Computed values

Crystal; System; Theory; Remark; Result
a-SiO2 (4.1 OH/nm²); "surface O atom (bonded to Si, and to Si of the adsorbate; 0.4 Å below the adsorbate-free surface's top heavy atom) beside the adsorbed product of the step O-SiMe2(NMe2)* + H2O → O-SiMe2(OH)* + HNMe2 (earlier: SiMe2(NMe2)2 binds at O-H and loses NMe2 as HNMe2), 0.69 nm⁻² coverage"; PBEsol ΔSCF on r2SCAN+rVV10 geometries; "its lab check passed, but had no case like this; one small patch, and a learned potential made the glass; the surface is metastable, as it has a lower form; the product may have lower forms"; "binding energy Eb of the oxygen 1s level with respect to the vacuum level of the surface without adsorbates (calibrated to one measured line) 537.79 eV; O 1s CLS relative to the substrate component -0.38 eV"
reaction SiH3SiH2SiH2* → SiH2SiH2* + SiH3* on Si/Ti-terminated C54-TiSi2(131) (axes a < b < c); -; RPBE//rev-vdW-DF2; "a bond is so stretched that an adsorbate may be little more than its pieces; the path may not begin at the reactant's pose"; energy barrier for the surface reaction from the adsorbed initial state 0.53 eV
polar orthorhombic (Pca21) HfO2 with Ti on 18.8% of the cation sites; stress-free, one quasi-random Hf26Ti6O64 cell, uniform polarization reversal with the polar and spacer layers swapping roles; r2SCAN+rVV10; not checked against measurements; "ferroelectric switching barrier 35.8 meV per formula unit; ΔE between final and initial polarization states, E_final − E_initial, with dopants kept on their original sites -6.1 meV per formula unit; spontaneous polarisation along c, taken as half the switched charge 49.1 μC cm⁻²"
the gas-phase reaction Mo(NMe2)5 → MoH(NMe2)4 + MeN=CH2; -; transition-state theory on r2SCAN-D4//PBE0-D3(BJ); "not checked against measurements; the saddle lies below the separated products"; "base-10 logarithm of the high-pressure limiting rate constant (in s⁻¹) at 200 °C -0.7; base-10 logarithm of the high-pressure limiting rate constant (in s⁻¹) at 300 °C 1.8; base-10 logarithm of the high-pressure limiting rate constant (in s⁻¹) at 400 °C 3.5"